Computed values

Formula	Symmetry	Theory	Result
hexagonal Rb$_{5}$CuP$_{2}$	P6$_{3}$/mmc	r²SCAN+rVV10	hole mass (in the ab plane) 2.4 m_e; hole mass (along c) 2.2 m_e
KSeO2F	P21/m	r2SCAN	bulk modulus 21 GPa
cubic Hf$_{3}$InB	Pm$\bar{3}$m	r2SCAN	electrons per atom (filled shells, B 2p) 2.6; band centre from the Fermi level (filled shells, B 2p) -2.81 eV
orthorhombic Cs$_{3}$RbBr$_{4}$	Cmmm	r²SCAN+rVV10	mean electron mass 0.39 m_e
RbMo3S3	P63/m, No. 176	r2SCAN	nearest neighbours (Mo–S) 2.49 Å; nearest neighbours (Rb–S) 3.51 Å
hexagonal CaAu$_{3}$In$_{2}$	P6/mmm	r2SCAN	colour CIELAB (L*) 82; colour CIELAB (a*) 1; colour CIELAB (b*) 5; colour CIELAB (C*) 5
orthorhombic yttrium fluoride	Pnma	r2SCAN	mean Bader basin volume (Y) 11.5 Å³; mean Bader basin volume (F) 12.1 Å³
tetragonal NbRuRhGa	I$\bar{4}$m2	r2SCAN	electrons per atom (filled shells, Nb 4d) 4.0; band centre from the Fermi level (filled shells, Nb 4d) -3.44 eV; electrons per atom (filled shells, Ru 4d) 7.4; band centre from the Fermi level (filled shells, Ru 4d) -2.67 eV; electrons per atom (filled shells, Rh 4d) 8.2; band centre from the Fermi level (filled shells, Rh 4d) -3.30 eV
CaZn4Ge2	P2/m	r2SCAN	interband ε2 (3 eV) 24; interband ε2 (5 eV) 5.8
rhombohedral Sc$_{4}$Ni$_{2}$PdCu	R$\bar{3}$m	r2SCAN	states at the Fermi level 0.60 per eV per atom
tetragonal Ba$_{2}$CaZn$_{3}$Ge$_{4}$	P$\bar{4}$m2	r2SCAN	mean Bader charge (Ba) 1.24 e; mean Bader charge (Ca) 1.30 e; mean Bader charge (Zn) 0.01 e; mean Bader charge (Ge) -0.95 e
tetragonal FePt$_{2}$Zn	I4/mmm	r2SCAN	mean Bader basin volume (Fe) 9.9 Å³; mean Bader basin volume (Pt) 18.1 Å³; mean Bader basin volume (Zn) 10.2 Å³